Computed values

- RuAl (space group Pm-3m), tensile loading in the [210] direction, uniaxial stress state: r²SCAN (remark: past the first instability in r2SCAN) lowest normal-mode frequency of a small supercell at tensile strain ε = 17.5% (centre-of-mass translations omitted, negative for an unstable mode) -0.87 THz
- FeAl (space group Pm-3m), under (110)[001] shear, all other stress components relaxed: r²SCAN (remark: a lower, probably false magnetic state was set aside; run without spin, though a magnetic state lies lower at the highest stress; past the first instability in r2SCAN) min. phonon freq. (17.5% shear strain, small-supercell q-points, excl. Γ acoustic modes, imaginary if < 0) -2.44 THz, min. phonon freq. (21% shear strain, small-supercell q-points, excl. Γ acoustic modes, imaginary if < 0) -3.68 THz